Simulation summary

r2SCAN+U predicts that Cr16O23 (C2) has a largest atomic moment of 2.51 μB, a magnetisation of 0.00 T and a lead of parallel spins over the best other order of -61 meV per magnetic atom. r²SCAN gives cobalt dioxide (P4₂/mnm) a largest atomic moment of 0.55 μB, a magnetisation of 0.46 T, a size of the spin polarisation at Fermi level of 98 % and a lead of parallel spins over the best other order of 66 meV per magnetic atom. r²SCAN predicts that Mn2HTe (P21) has a largest atomic moment of 3.26 μB, a magnetisation of 0.00 T, a size of the spin polarisation at Fermi level of 0.00 % and a lead of parallel spins over the best other order of -103 meV per magnetic atom. r2SCAN+U predicts that CuPd3O4 (Cmmm) has a largest atomic moment of 0.59 μB, a magnetisation of 0.00 T, a size of the spin polarisation at Fermi level of 0.00 % and a lead of parallel spins over the best other order of -9 meV per magnetic atom. r²SCAN predicts that GaV₂N (P6₃/mmc) has a largest atomic moment of 1.09 μB, a magnetisation of 0.00 T, a size of the spin polarisation at Fermi level of 0.00 % and a lead of parallel spins over the best other order of -71 meV per magnetic atom. r²SCAN gives V₂Cu₂Te₃ (P6₃/mmc) a largest atomic moment of 2.60 μB, a magnetisation of 0.00 T and a lead of parallel spins over the best other order of -78 meV per magnetic atom. HSE gives Bi2FeCrO6 (R3) a largest atomic moment of 3.97 μB, a magnetisation of 0.19 T and a lead of parallel spins over the best other order of -21 meV per magnetic atom. r²SCAN gives D019 PtCo₃ (P6₃/mmc) a largest atomic moment of 2.05 μB, a magnetisation of 1.47 T, a size of the spin polarisation at Fermi level of 44 % and a lead of parallel spins over the best other order of 97 meV per magnetic atom. Experimentally, it has a saturation magnetisation of 1.382 T (hexagonal). r²SCAN predicts that Zn₉Co₄ (I4̄3m) has a largest atomic moment of 1.85 μB, a magnetisation of 0.44 T, a size of the spin polarisation at Fermi level of 24 % and a lead of parallel spins over the best other order of 15 meV per magnetic atom. r²SCAN gives Ba4Fe4O11 (I4/mmm) a largest atomic moment of 3.76 μB and a magnetisation of 0.00 T. r2SCAN+U predicts that CoNi₃O₄ (Pm3̄m) has a largest atomic moment of 2.58 μB, a magnetisation of 0.00 T and a lead of parallel spins over the best other order of -98 meV per magnetic atom. r2SCAN+U predicts that Mn₂Bi₂O₇ (Fd3̄m) has a largest atomic moment of 2.69 μB, a magnetisation of 0.00 T and a lead of parallel spins over the best other order of -6 meV per magnetic atom.